First-principles data

[r2SCAN molecular dynamics] H/Si(111) (initially one H atop each surface Si) with 2.6 × 10¹⁴ cm⁻² of added HF, recoil ejection of F from the surface, outermost F atom with 1 F-Si bond to the surface, recoil along the outward surface normal, 1.15 nm² cell, 0 K (remark: not checked against measurements): estimated kinetic energy of outward center-of-mass motion of escaped F3Si for a recoil of 4.881 eV = 0.16 eV, estimated kinetic energy of outward center-of-mass motion of escaped F3Si for a recoil of 5.061 eV = 0.26 eV, estimated kinetic energy of outward center-of-mass motion of escaped F3Si for a recoil of 5.85 eV = 0.53 eV, estimated kinetic energy of outward center-of-mass motion of escaped F3Si for a recoil of 9.109 eV = 1.13 eV, estimated kinetic energy of outward center-of-mass motion of escaped F3Si for a recoil of 9.764 eV = 1.27 eV